formula & space group & functional & spectral reflectance R(λ) at 450 nm [%] & spectral reflectance R(λ) at 550 nm [%] & spectral reflectance R(λ) at 633 nm [%] & spectral reflectance R(λ) at 650 nm [%] \\
\hline
HfNiBaS3 & Cmcm & DFT (r2SCAN) & 34 & 39 & 38 & 37 \\
ZnRh2Ni5 & Fmmm & DFT (r2SCAN) & 65 & 67 & 71 & 71 \\
Hf4C2TeS & P-6m2 & DFT (r2SCAN) & 36 & 45 & 54 & 55 \\
InNi2Ca2 & C2/c & DFT (r2SCAN) & 52 & 60 & 61 & 62 \\
ReHoBa2O6 & Fm-3m & DFT (r2SCAN) & 14 & 10 & 6 & 5 \\
BaRh3Zn2 & P6/mmm & DFT (r2SCAN) & 50 & 59 & 64 & 65 \\
ZnCo2Ti3 & P4/mmm & DFT (r2SCAN) & 50 & 46 & 48 & 49 \\
Sn3Sc2 & Fdd2 & DFT (r2SCAN) & 59 & 58 & 59 & 60 \\
In4GaSn & P4/mmm & DFT (r2SCAN) & 89 & 87 & 85 & 87 \\
Pt4RhMo & C2/m & DFT (r2SCAN) & 70 & 71 & 70 & 70 \\
Mn3V2Ta & P4/mmm & DFT (r2SCAN) & 53 & 57 & 55 & 56 \\
Ag8Te2S & C2/m & DFT (r2SCAN) & 37 & 38 & 33 & 34 \\
Zn2CaSrSi2 & P-3m1 & DFT (r2SCAN) & 40 & 54 & 55 & 55 \\
AuPt & R-3m & DFT (r2SCAN) & 59 & 65 & 66 & 66 \\
YbCeSe3 & Cmcm & r2SCAN+rVV10 & 25 & 26 & 28 & 28 \\
BiGa3Pt4Ba2 & P-4m2 & DFT (r2SCAN) & 46 & 61 & 69 & 69 \\
Sr2Pt6BP & R-3m & DFT (r2SCAN) & 51 & 52 & 57 & 57 \\
V8Nb3Zr & P3m1 & DFT (r2SCAN) & 61 & 65 & 64 & 64 \\
GaPtLaSi & Cmcm & DFT (r2SCAN) & 42 & 47 & 52 & 52 \\
CuPdIrLa2 & P4/nmm & DFT (r2SCAN) & 53 & 51 & 50 & 50 \\
FeCo & Cmmm & DFT (r2SCAN) & 50 & 52 & 52 & 53 \\
Ni2La3O7 & Cmcm & r2SCAN+U & 13 & 10 & 11 & 11 \\
ZrPd3 & P63/mmc & DFT (r2SCAN) & 57 & 61 & 51 & 50 \\
Rh6Sc5Y & Cmmm & DFT (r2SCAN) & 29 & 45 & 57 & 58 \\
RhSc3C4 & C2/m & DFT (r2SCAN) & 40 & 46 & 43 & 42 \\
RuMg2LaBa & P4/mmm & DFT (r2SCAN) & 42 & 46 & 43 & 42 \\
Pd3RhZr8 & P4/mmm & DFT (r2SCAN) & 59 & 61 & 62 & 63 \\
SnPt2Te3 & P-3m1 & r2SCAN+rVV10 & 57 & 59 & 58 & 58 \\
CaSi2 & P4332 & DFT (r2SCAN) & 49 & 51 & 51 & 51 \\
LaRh2IrB & P4/mmm & DFT (r2SCAN) & 50 & 50 & 51 & 51 \\
CuIr2Hf & P4/mmm & DFT (r2SCAN) & 54 & 55 & 56 & 57 \\
Li7Ge2 & Cmmm & DFT (r2SCAN) & 47 & 52 & 50 & 49 \\